We ran DFT (PBEsol) on the neutral Fe vacancy in FeTa₆V (space group I4/mmm) (32 atoms per supercell) and found that its density of states within about 0.4 eV of the Fermi level is 1.092 states/eV per atom.
When Cd incorporated on the Au sublattice in AlAuY (space group Pnma) (1 out of 8) is calculated with HSE06 hybrid DFT, the density of states within about 0.4 eV of the Fermi level is 0.389 states/eV per atom.
We ran vdW-DF-C09 on In₂Mg₃Ni₂ (space group R3̄m) and found that its density of states within about 0.4 eV of the Fermi level is 0.370 states/eV per atom.
When the neutral Y vacancy in As₂ScY₂ (space group P4/mbm) (30 atoms per supercell) is calculated with DFT (PBEsol), the density of states within about 0.4 eV of the Fermi level is 0.663 states/eV per atom.
We ran HSE06 hybrid DFT on neutral antisite In on the Mg sublattice (next to 4 In, 6 Mg and 2 Zn) in In₂Mg₅Zn (space group C2/m) (32 atoms per supercell) and found that its density of states within about 0.4 eV of the Fermi level is 0.333 states/eV per atom.
We ran HSE06 hybrid DFT on the neutral Ti vacancy in GeSi₂Ti₃Zr₃ (space group P31m) (27 atoms per supercell) and found that its density of states within about 0.4 eV of the Fermi level is 0.560 states/eV per atom.
When C₃CrTaZr (space group Imm2) is calculated with MVS, the density of states within about 0.4 eV of the Fermi level is 0.313 states/eV per atom, the spin polarisation near the Fermi level is 45.60 % and the largest spin moment on one atom is 2.533 μB.
When NiAs-type TeZr is calculated with HISS+SOC, the density of states within about 0.4 eV of the Fermi level is 0.291 states/eV per atom.